Computed values

1. rhombohedral LaAlO3 [R-3c, No. 167], ruthenium interstitial: r²SCAN Bader charge on Ru for defect charge state q = 0 0.31 e
2. cristobalite-like GeSe2 [I-42d], Ru on Ge's site: r2SCAN+rVV10 Bader charge on Ru for defect charge state q = +1 0.52 e, Bader charge on Ru for defect charge state q = 0 0.48 e, Bader charge on Ru for defect charge state q = -1 0.46 e, Bader charge on Ru for defect charge state q = -3 0.48 e